DFT results

formula; symmetry; system; functional; remark; ionisation energy [eV]
Mo2S3Te; P2/m; two-dimensional crystal, 1-layer-thick film; LDA; doubtful; 6.25